Computed values

According to DFT-LDA, LaPtGe3 (I4mm) has an electronic density of states near the Fermi level (within about 0.2 eV) of 0.286 states/eV per atom.